Simulation summary

Task: estimate the r2SCAN result for La3Cu3Sb4 in I-43d, #220.
Answer: band gap's slope at 300 K (by thermal expansion) -0.01 meV/K, band gap's zero point shift (by thermal expansion) -1 meV and band gap's shift at 300 K (by thermal expansion) -5 meV

Q: What does r2SCAN give for Ca2SnO4 in Pbam?
A: The band gap's slope at 300 K is -0.87 meV/K, the band gap's zero point shift is -506 meV, the band gap's shift at 300 K is -642 meV, the band gap's change from 0 to 300 K is -136 meV and the mean electronic permittivity is 3.70.

Q: What does r2SCAN give for Zn2PN3 in Cmc2_1, #36?
A: The band gap's slope at 300 K (by vibrations at a fixed lattice) is -0.37 meV/K, the band gap's zero point shift (by vibrations at a fixed lattice) is -270 meV and the band gap's shift at 300 K (by vibrations at a fixed lattice) is -329 meV.

Q: What does r2SCAN give for YAl7N8 in Cm, #8?
A: The band gap's slope at 300 K (by thermal expansion) is -0.07 meV/K, the band gap's zero point shift (by thermal expansion) is -51 meV and the band gap's shift at 300 K (by thermal expansion) is -58 meV.

Task: estimate the r2SCAN result for beta-zinc diphosphide.
Answer: band gap's slope at 300 K (by vibrations at a fixed lattice) -0.27 meV/K, band gap's zero point shift (by vibrations at a fixed lattice) -63 meV and band gap's shift at 300 K (by vibrations at a fixed lattice) -113 meV

Task: estimate the r2SCAN result for CdGeN2 in Pna21.
Answer: band gap's slope at 300 K (by vibrations at a fixed lattice) -0.37 meV/K, band gap's zero point shift (by vibrations at a fixed lattice) -184 meV and band gap's shift at 300 K (by vibrations at a fixed lattice) -250 meV

Q: What does r2SCAN give for delafossite PrCuO2 (remark: 4f levels left out)?
A: The band gap's slope at 300 K (by vibrations at a fixed lattice) is -0.59 meV/K, the band gap's zero point shift (by vibrations at a fixed lattice) is -267 meV and the band gap's shift at 300 K (by vibrations at a fixed lattice) is -371 meV.

Q: What does r2SCAN give for CdSO4 in Cmcm?
A: The band gap's slope at 300 K (by thermal expansion) is -0.12 meV/K, the band gap's zero point shift (by thermal expansion) is -36 meV and the band gap's shift at 300 K (by thermal expansion) is -58 meV.

Q: What does r2SCAN give for moissanite-6H (silicon carbide)?
A: The band gap's slope at 300 K (by vibrations at a fixed lattice) is -0.20 meV/K, the band gap's zero point shift (by vibrations at a fixed lattice) is -207 meV and the band gap's shift at 300 K (by vibrations at a fixed lattice) is -235 meV.

Q: What does r2SCAN give for delafossite YCuO2 in R-3m?
A: The band gap's slope at 300 K is -0.58 meV/K, the band gap's zero point shift is -290 meV, the band gap's shift at 300 K is -404 meV, the band gap's change from 0 to 300 K is -114 meV and the mean electronic permittivity is 4.60.

Q: What does r2SCAN give for BaSbF5 in Pbcm, #57?
A: The band gap's slope at 300 K (by vibrations at a fixed lattice) is -1.60 meV/K, the band gap's zero point shift (by vibrations at a fixed lattice) is -649 meV and the band gap's shift at 300 K (by vibrations at a fixed lattice) is -927 meV.

Task: estimate the r2SCAN result for alpha-BaZn2As2 in Pnma.
Answer: band gap's slope at 300 K 0.00 meV/K, band gap's zero point shift -23 meV, band gap's shift at 300 K -20 meV, band gap's change from 0 to 300 K 3 meV and mean electronic permittivity 12.50